Calculated properties

Task: estimate the PET-OMat-S (machine-learned potential) result for Ca3Zn6As3BiP2 (P31m, trigonal).
Answer: K0 54 GPa

Task: estimate the MACE-MPA-0 (machine-learned potential) result for Al8Cu6IrRu (Cmmm, orthorhombic).
Answer: K0 145 GPa

Q: What does GGA-PBEsol give for ordered Si2.5Ge0.5C (P-42m, tetragonal)?
A: The K0 is 127 GPa.

Q: What does MACE-MPA-0 (machine-learned potential) give for Ga3PAsSb (P3m1)?
A: The K0 is 59 GPa.

Q: What does GGA-PBEsol give for Al4NiPt2Ru (Pmmm, orthorhombic)?
A: The K0 is 201 GPa.

Task: estimate the SevenNet-l3i5 (machine-learned potential) result for CuPt-ordered In0.5Ga0.5P (R3m, rhombohedral).
Answer: K0 58 GPa

Task: estimate the r²SCAN result for rock-salt tantalum monocarbide.
Answer: K0 340 GPa
In experiments on it, the bulk modulus is 283 GPa (rock salt, single crystal, from measured single-crystal elastic constants).

Task: estimate the MACE-MPA-0+D3(BJ) (machine-learned potential) result for AlGa2Li3O6 (C2/m, monoclinic).
Answer: K0 156 GPa

Task: estimate the SevenNet-0+D3(BJ) (machine-learned potential) result for Mo2S2SeTe (Pm, monoclinic).
Answer: K0 56 GPa

Q: What does LDA give for ordered ZnS0.8Te0.2 (I-4m2, tetragonal)?
A: The K0 is 78 GPa.

Task: estimate the r²SCAN result for Sn2SiGeO8 (Pmmm, orthorhombic).
Answer: K0 235 GPa

Task: estimate the EAM (force field) result for NiPtCoFe (Pmmm, orthorhombic).
Answer: K0 185 GPa

Task: estimate the GGA-PBE result for Au (gold) (Fm-3m, cubic).
Answer: K0 140 GPa
When it is measured, the bulk modulus is 165 GPa.

Q: What does EAM (force field) give for Ni2PtFe (Pmmm, orthorhombic)?
A: The K0 is 188 GPa.

Task: estimate the GGA-PBEsol result for AlGaCu2O4 (Pnnm, orthorhombic).
Answer: K0 175 GPa

Q: What does SevenNet-0 (machine-learned potential) give for Na3Ag2F5 (Immm)?
A: The K0 is 43 GPa.